r2SCAN-D4/SMD//B3LYP-D4 run on Si–F bond cleavage in Si(OH)3-F by NH3 in aqueous solution, 3 further explicit waters, etchant at 1 mol/L, associative path (remark: this method missed its lab check) finished: maximum Gibbs energy rise from the reactants or any minimum to a later transition state at 25 °C = 62.1 kJ/mol, log10(k_Eyring/s⁻¹) per bond at 25 °C with 1 mol/L etchant = 1.9
transition-state theory on r2SCAN+rVV10 run on amorphous Al2O3 with 7.2 OH per nm², reaction [C2H5O]* + MoF6 → F* + [C2H5O]MoF5 at a full inhibitor layer of ethanol (bound by EtOH + OH* → C2H5O* + H2O; 5.4 per nm²), less one molecule per cell,, 1.11 nm² cell, gas at 10 Pa (remark: not checked against measurements; from a constrained structure, not a true saddle; one patch of a glass that a learned potential made; the slab has a lower form; with estimated vibrations) finished: log10(r_net / s⁻¹) per site at 250 °C, competing reactions neglected = 3.2, log10(r_net / s⁻¹) per site at 400 °C, competing reactions neglected = 2.2, log10(r_net / s⁻¹) per site at 550 °C, competing reactions neglected = 1.6